Computed values

formula  case  theory  remark  result
amorphous Ga-Zn-O with Ga:Zn = 2:1  O atom (bonded to 2 Ga and 1 Zn; 3.32 Å from the defect) at an O vacancy (charge +2; the missing O was bonded to 3 Ga; nearest metals Ga at 2.5 Å, Ga at 3.3 Å, Zn at 3.3 Å, Zn at 3.4 Å and Ga at 3.5 Å)  HSE06 on r2SCAN geometries  such values missed their lab check; a learned potential made the glass; includes a lasting rearrangement of the glass  quadrupole coupling C_Q of ¹⁷O -5.65 MHz
silicon dangling bond back-bonded to three silicon atoms near the interface of SiO2 with Si(001)  0.7 Å into the Si from interface 2, total charge 0, reaction: Si-H + H2O → Si-OH + H2  DFT-HSE06  one path at one site in one model; not checked against measurements  forward barrier 1.69 eV; reverse barrier 1.83 eV; reaction energy (final less initial state) -0.13 eV